Simulation summary

SevenNet-l3i5 (machine-learned potential) gives Zr2FeAs2 (space group P63/mmc) (remark: doubtful: it relaxed to a cell whose proportions differ from the given one's by over 8%) a shear modulus (Hill average) of 44.95 GPa, a Young's modulus (Hill average) of 122.0 GPa, an elastic constant C11 of 192.7 GPa, an elastic constant C12 of 118.0 GPa, an elastic constant C13 of 125.1 GPa and an elastic constant C33 of 165.4 GPa.
PET-OMAD-S (machine-learned potential) predicts that rhombohedral KLiTlAs (space group #160) has a shear modulus (Hill average) of 12.13 GPa, a Young's modulus (Hill average) of 30.50 GPa, an elastic constant C11 of 45.31 GPa, an elastic constant C12 of 15.80 GPa, an elastic constant C13 of 9.83 GPa and an elastic constant C33 of 31.54 GPa.
PET-OMAD-S (machine-learned potential) predicts that orthorhombic Pt3Pd2In (space group #70) has a shear modulus (Hill average) of 59.81 GPa, a Young's modulus (Hill average) of 163.6 GPa, a Poisson's ratio (Hill average) of 0.368, a longitudinal speed of sound in a polycrystal of 4.180 km/s, a transverse speed of sound in a polycrystal of 1.911 km/s and an elastic Debye temperature of 257.6 K.
r2SCAN gives tetragonal YFeC2 (space group #129) (remark: doubtful) a shear modulus (Hill average) of 88.51 GPa, a Young's modulus (Hill average) of 219.0 GPa, an elastic constant C11 of 243.3 GPa, an elastic constant C12 of 147.8 GPa, an elastic constant C13 of 35.99 GPa and an elastic constant C33 of 324.0 GPa.
MACE-MPA-0 (machine-learned potential) gives orthorhombic Cu4Hg2SnGeSe8 (space group #38) a shear modulus (Hill average) of 18.03 GPa, a Young's modulus (Hill average) of 48.44 GPa, a Poisson's ratio (Hill average) of 0.343, a longitudinal speed of sound in a polycrystal of 3.494 km/s, a transverse speed of sound in a polycrystal of 1.708 km/s and an elastic Debye temperature of 195.8 K.
PET-OMat-S (machine-learned potential) predicts that tetragonal Fe4IrPdSi2 (space group #115) has a shear modulus (Hill average) of 57.95 GPa, a Young's modulus (Hill average) of 157.6 GPa, an elastic constant C11 of 284.4 GPa, an elastic constant C12 of 115.2 GPa, an elastic constant C13 of 165.2 GPa and an elastic constant C33 of 229.8 GPa.
MEAM (force field) gives Mn5Fe3 (space group Cmmm) a shear modulus (Hill average) of 44.09 GPa, a Young's modulus (Hill average) of 120.3 GPa, a Poisson's ratio (Hill average) of 0.365, a longitudinal speed of sound in a polycrystal of 5.243 km/s, a transverse speed of sound in a polycrystal of 2.420 km/s and an elastic Debye temperature of 352.6 K.
MACE-MPA-0+D3(BJ) (machine-learned potential) predicts that rhombohedral SrLaPSe (space group #160) has a shear modulus (Hill average) of 35.25 GPa, a Young's modulus (Hill average) of 87.52 GPa, an elastic constant C11 of 104.6 GPa, an elastic constant C12 of 30.82 GPa, an elastic constant C13 of 38.19 GPa and an elastic constant C33 of 84.96 GPa.